DFT results

PBEsol ΔSCF on r2SCAN geometries run on amorphous ZrO2 between TiN(001) electrodes, Zr atom (bonded to 6 O at 2.03 to 2.42 Å and 1 N at 2.32 Å; 2.5 Å into the amorphous ZrO2 from the electrode's outer plane) in a stack (remark: atoms' shifts narrowly missed their lab check; one small model of the interface; the stack has a lower, rebuilt form; a final state screened by an electron from the metal, up to 1 eV under the poorly screened one; the oxide's binding energies are probably too high) finished: ΔEB(Zr 3d) relative to ZrF₄ vapor (solid referred to the Fermi level, vapor to the vacuum level) = -9.03 eV